Simulation summary

- C40H24F4N2O8Ru2 in P-1: r2SCAN+rVV10 DOS at EF 0.092 per eV per atom
- PdRu6V5 in Immm: r²SCAN DOS at EF 0.72 per eV per atom